DFT results

Sr2B2S5 (P1), Ag substitutional on Sr (Ag_Sr) (8-fold site), 1/8 substitution | PBEsol | net spin moment of the cell: 1 μB | largest spin moment on one atom: 0.201 μB
PbPdTi (F-43m), neutral Ti-on-Pd antisite defect (Ti_Pd), 24-atom supercell | r2SCAN (remark: doubtful: the moment doesn't fit the electron count, so bands are partly filled on this k-mesh) | net spin moment of the cell: 4.222 μB | largest spin moment on one atom: 1.310 μB